First-principles data

| compound | space group | system | theory | remark | result |
|---|---|---|---|---|---|
| B adatom on Re(0001) | - | - | r²SCAN+rVV10 | not checked against measurements | adsorption energy from the free atom (negative if bound) -6.419 eV |
| macedonite (PTO) | - | Au incorporated on the Pb sublattice (Au$_{Pb}$) | DD-RSH-CAM | spin-orbit coupling matters here, and is left out; less sure for a partly filled d or f shell; this method missed its lab check | transition level above valence band (+1/-1) 1.40 eV; transition level below conduction band (+1/-1) 2.46 eV |
| α-Al2O3 | R-3c | La on Al's site next to Y on Al's site, charge +1, spin 1/2, about C1 symmetry, nucleus: La with 10 O at 2.15 to 3.01 Å, part of the defect, 4.1 Å from the atom with the most spin | DD-PBE0 on HSE06 geometries | - | net spin on the atom (in its Voronoi cell) 0.029 electrons |
| cassiterite (stannic oxide) | - | Fe in an interstitial position (Fe$_{i}$), charge +2, 4 unpaired electrons | r2SCAN | - | on-site force constant of Fe (softest direction) 6.5 eV/Å²; on-site force constant of Fe (intermediate direction) 11.3 eV/Å²; on-site force constant of Fe (stiffest direction) 30.2 eV/Å² |
| a-InGaZnO (In:Ga:Zn = 2:3:1) | - | O atom (neighbours Ga at 1.94 Å (which has 5 O), In at 2.07 Å (6 O), In at 2.16 Å (6 O); 3.02 Å from the defect) at interstitial H (charge -1; as H on metal; nearest metals In at 1.8 Å, Ga at 1.9 Å, In at 2.5 Å, Zn at 2.6 Å and In at 3.2 Å) | r2SCAN | such values missed their lab check; a learned potential made the glass; usually not the lowest form at this charge | quadrupole coupling C_Q of ¹⁷O 2.75 MHz; field-gradient asymmetry η 0.51 |
| the gas-phase dissociative electron attachment e⁻ + V(NCO)4 → V(NCO)3⁻ + NCO | - | - | B2GP-PLYP-D3(BJ)//ωB97X-D3(BJ) | not checked against measurements | thermochemical threshold energy at 0 K 0.54 eV |
| silicon | Fd$\bar{3}$m, no. 227 | nickel interstitial at the 90° Shockley partial, Burgers vector 1/6⟨112⟩, line along ⟨110⟩, glide plane (111), core structure: glide set, with the single-period reconstruction, one defect per 15.4 Å of line | r2SCAN | - | distance from Ni to its nearest atom (in the bulk, charge 0) 2.29 Å; Löwdin charge of Ni (in the bulk, charge 0) 0.51 e; relaxation volume (in the bulk, charge 0) 4.3 Å³ |
| indium zinc oxide (amorphous, 1 In per 2 Zn) | - | Zn atom (bonded to 4 O; to 5 O without the defect; 2.44 Å from the defect) at an O vacancy (charge 0; the missing O was bonded to 2 In and 2 Zn; nearest metals In at 1.7 Å, Zn at 2.1 Å, Zn at 2.4 Å, In at 2.6 Å and Zn at 3.2 Å) | r2SCAN | such values missed their lab check; a learned potential made the glass; it may ionize in a larger cell | quadrupole coupling C_Q of ⁶⁷Zn 23.8 MHz; field-gradient asymmetry η 0.35 |
| pristine Co(0001) | - | ordered monolayer of the carboxylic acid C12H25NO2 (R-COOH → RCOO* + ½ H2, R = 11-aminoundecyl), 3.81 molecules per nm², 1 per cell | rev-vdW-DF2 | not checked against measurements | reaction energy per molecule (from the uncoated surface and the gas, negative if favourable) -1.99 eV; reaction energy per area (from the uncoated surface and the gas, negative if favourable) -7.6 eV/nm²; work function of the uncoated surface 5.22 eV |
| unsaturated bond on a Si atom bonded to three other Si atoms, close to the interface of Al$_2$O$_3$ on Si(001) | - | 0.5 Å into the Si from interface 2, the lower (001) face of Si against Al2O3, total charge 0, reaction: among the atoms of Si-Cl + H2O, a step that breaks Si-Cl, Al-O and O-H and forms Si-O, Al-Cl and O-H | r²SCAN+rVV10 | one path at one site in one model; not checked against measurements | energy of the initial state relative to the neutral passivated site alone and H2O in the gas -0.09 eV |
| a-InGaZnO (In:Ga:Zn = 3:1:1) | - | In atom (with a share of the trapped electrons; neighbours O at 2.13, 2.13, 2.28 and 2.31 Å; nearest metal In at 2.91 Å; 1.91 Å from the defect) at an O vacancy with one H 3.4 Å away (charge -1; as H on metal; the missing O was bonded to 2 In, 1 Ga and 1 Zn; the metals nearest to the vacant site are In at 1.9 Å, In at 1.9 Å, In at 2.5 Å, Zn at 2.5 Å and Ga at 3.3 Å) | r2SCAN | not checked against measurements; a learned potential made the glass; metals trap two of the electrons, and in HSE06 such forms are almost never as stable as charge +1; without the cell's charged background, about 0.2 eV higher per unit of positive charge; with the core hole its sign may differ | initial-state In 1s binding-energy shift (relative to its element's mean in the defect-free film) 0.36 eV; initial-state In 1s binding-energy shift (relative to the same atom without the defect) 0.66 eV |
| gaseous RhO | - | name: rhodium monoxide | B2GP-PLYP-D3(BJ)//ωB97X-D3(BJ) | this method's mean absolute error is over its lab check's limit | adiabatic electron affinity 1.45 eV |
| a-InGaZnO (In:Ga:Zn = 3:2:1) | - | Zn atom (neighbours O at 1.87, 1.91 and 2.03 Å; nearest metal Zn at 3.13 Å; 2.4 Å from the defect) at interstitial H (charge +1; as a hydroxyl; nearest metals Zn at 2.4 Å, In at 2.6 Å, Zn at 2.8 Å, Ga at 3.2 Å and Ga at 3.4 Å) | HSE06 ΔSCF on r²SCAN geometries | not checked against measurements; a learned potential made the glass; without the cell's charged background, about 0.2 eV higher per unit of positive charge | core-level Zn 2p binding-energy shift (relative to its element's mean in the defect-free film) 0.69 eV |
| CoYSi$_2$ | Cmcm, no. 63 | - | r²SCAN+SOC | not checked against measurements | product ρλ of resistivity and mean free path (constant mean free path, along a) 11.2 ×10⁻¹⁶ Ω m²; product ρλ of resistivity and mean free path (constant mean free path, along b) 33.3 ×10⁻¹⁶ Ω m²; product ρλ of resistivity and mean free path (constant mean free path, along c) 8.68 ×10⁻¹⁶ Ω m²; product ρλ of resistivity and mean free path (constant mean free path, averaged over directions) 12.8 ×10⁻¹⁶ Ω m² |
| cleavage of the Si–O bond in the cluster model Si(NH$_2$)(OH)$_2$–OSiH$_3$ of silicon oxynitride by HF with H$_3$PO$_4$ in water | - | 3 further explicit waters, etchant at 1 mol/L, its parts already together, associative path | r²SCAN-D4/SMD//B3LYP-D4 | this method missed its lab check | Gibbs energy of the reactant complex relative to the separated reactants (25 °C) -15.2 kJ/mol; Gibbs energy of the first transition state relative to the separated reactants (Si-F forms, 25 °C) 3.0 kJ/mol; Gibbs energy of the intermediate relative to the separated reactants (adduct, 25 °C) -38.9 kJ/mol; Gibbs energy of the second transition state relative to the separated reactants (Si-O breaks and 2 H transfers, 25 °C) 9.0 kJ/mol; Gibbs energy of the product complex relative to the separated reactants (25 °C) -2.4 kJ/mol |
| cubic indium(III) oxide | - | Mg incorporated on the In sublattice complexed with Ge incorporated on the In sublattice (Mg$_{In}$–Ge$_{In}$), charge +1, spin 1/2, on the In site with 6 O at a mean 2.18 Å and the In site with 6 O at a mean 2.19 Å, about C1 symmetry, nucleus: O with 1 Mg at 2.12 Å and 2 In at 2.29 to 2.32 Å, with the most spin | DD-PBE0 on HSE06 geometries | a lower, rearranged state exists | isotropic ¹⁷O hyperfine coupling a -47.4 MHz; axial ¹⁷O hyperfine coupling b (A∥ = a + 2b) -114 MHz; quadrupole coupling eQVzz/h of ¹⁷O -13.1 MHz; net spin on the atom (in its Voronoi cell) 0.764 electrons |
| amorphous InGaZnO$_4$ with a low mass density of 4.75 g cm⁻³ | - | O atom (neighbours Ga at 2.01 Å (which has 4 O), Zn at 2.05 Å (4 O), Zn at 2.06 Å (4 O), In at 2.23 Å (6 O); 2.28 Å from the defect) at an O vacancy (charge +2; the missing O was bonded to 2 Ga and 2 Zn; nearest metals Ga at 1.7 Å, Zn at 2.1 Å, Ga at 2.5 Å, Zn at 2.7 Å and Ga at 3.1 Å) | r²SCAN ΔSCF | not checked against measurements; a learned potential made the glass; includes a lasting rearrangement of the glass; without the cell's charged background, about 0.2 eV higher per unit of positive charge | core-level O 1s binding-energy shift (relative to its element's mean in the defect-free film) 0.48 eV |
| gaseous MoF | - | name: molybdenum monofluoride | binary-encounter-Bethe (BEB) theory on G0W0 levels//ωB97X-D3(BJ) | not checked against measurements | total electron-impact ionization cross section at 70 eV 7.55 Å²; total electron-impact ionization cross section at 100 eV 7.42 Å²; total electron-impact ionization cross section at 200 eV 6.09 Å²; total electron-impact ionization cross section at 500 eV 3.71 Å²; total electron-impact ionization cross section at 1000 eV 2.29 Å² |
| Ta | Im-3m | randomly placed Ge atoms on Ta sites, 12.0 per 100 lattice sites | r²SCAN on PBEsol geometries | - | density of states at the Fermi level 0.89 states/(eV atom) |
| indium gallium oxide (amorphous, 1 In per 2 Ga) | - | O atom (neighbours Ga at 2.01 Å (which has 5 O), Ga at 2.07 Å (4 O), Ga at 2.11 Å (3 O), In at 2.17 Å (6 O); 2.64 Å from the defect) at an O vacancy holding one H (charge 0; as H on metal; the missing O was bonded to 3 Ga; nearest metals Ga at 1.6 Å, Ga at 1.9 Å, Ga at 2.3 Å, In at 3.3 Å and In at 3.7 Å) | LAK on r²SCAN geometries | a learned potential made the glass; it may ionize in a larger cell; this form is never the stable one in HSE06 | net s spin on the atom (in its PAW sphere) 0.015 electrons; net p spin on the atom (in its PAW sphere) 0.095 electrons |
| Ru(PF$_3$)(ads) on CO-precovered Ru(0001) with a CO areal density of 5.9 × 10^14 cm⁻² | - | 1.02 nm² cell | rev-vdW-DF2 | a bond is so stretched that an adsorbate may be little more than its pieces; a ligand is bound by another atom than usual | net Bader charge on the adsorbate 0.04 e; work function change on adsorption -0.14 eV |
| TiAlN2 | I41/amd | C trapped at a vacancy of N, C next to 3 Al and 3 Ti | r²SCAN+rVV10 on rescaled r²SCAN geometries | not checked against measurements | binding energy of interstitial C to the vacancy (positive if they attract, without zero-point energy) 6.85 eV; binding energy of interstitial C to the vacancy (positive if they attract, with zero-point energy from r2SCAN) 6.88 eV |
| reaction Al(CH$_3$)$_3$Cl* → Al(CH$_3$)$_3$* + Cl* on Al-terminated D023-ZrAl$_3$(110) | - | - | rev-vdW-DF2 | this method puts whole depositions too far uphill | reaction energy (each species adsorbed separately) -0.70 eV |
| ZrN | Fm-3m | free-standing 1.78 nm thick (110) film, 11 atomic layers, 300 K, current along [001] | r2SCAN | not checked against measurements; magnetic here, unlike the bulk, perhaps spuriously | ballistic conductance per width (Fermi level shifted by -0.2 eV) 17.6 G₀/nm; ballistic conductance per width (Fermi level shifted by -0.1 eV) 18.9 G₀/nm; ballistic conductance per width (Fermi level shifted by +0.1 eV) 20.9 G₀/nm; ballistic conductance per width (Fermi level shifted by +0.2 eV) 21.5 G₀/nm |